First-principles data

PtVS2Se2 [P-3m1] / PBE+D3(BJ) / magnetic moment per atom 0.19 μB/atom
Zn3Cd3S5Se [P3m1] / DFT-PBEsol / ΔEf -0.66 eV per atom
AlGaSb2 [F-43m] / DFT-PBE / theoretical density 4.689 g/cm^3 / mean NN distance 2.693 Å / a 12.45 Å
AlIn2AsSb2 [P3m1], -1.6% (0001) biaxial strain / DFT-PBEsol / mean atomic volume 29.9 Å³/atom